Computed values

Compound, Case, Method, Remark, Result
vacuum-separated ZrO2 (001) slab containing 6 cation planes and constructed from the non-centrosymmetric orthorhombic structure (space group Pca2_1), "polarization along c, 1 F⁻ adsorbed on the positive surface and 1 H⁺ on the negative surface per 27 Å² cell", r2SCAN+rVV10, not checked against measurements, avg. bond length (cation layer no. 1 from the +P surface) 2.076 Å; avg. bond length (cation layer no. 2 from the +P surface) 2.158 Å; avg. bond length (cation layer no. 3 from the +P surface) 2.149 Å; avg. bond length (cation layer no. 4 from the +P surface) 2.150 Å; avg. bond length (cation layer no. 5 from the +P surface) 2.148 Å; avg. bond length (cation layer no. 6 from the +P surface) 2.110 Å
a free-standing (001) film of 2 cation layers cut from polar orthorhombic (Pca21) Hf0.5Zr0.5O2, "polar axis c, Hf and Zr in alternate planes, in-plane lattice relaxed, with areas as cut, bare, faces named by its polarization as cut", r2SCAN+rVV10, "not checked against measurements; the film left that phase as it relaxed, and what it became depends on the search", avg. bond length (cation layer no. 1 from the +P surface) 2.049 Å; avg. bond length (cation layer no. 2 from the +P surface) 2.049 Å